Computed values

compound, space group, system, method, remark, defect formation enthalpy ΔH_f [eV]
Ta2Mo2Se7Te, Pm, "neutral Mo-on-Ta antisite (next to 4 Se and 2 Te), 24-atom cell, from the pure elements", rVV10, -, 0.24
TiNbWRu, #47, "neutral titanium-on-niobium antisite defect, 32-atom cell, chemical potentials of the pure elements", hybrid DFT (HSE06), doubtful: it includes the strain energy of another functional's geometry, -0.07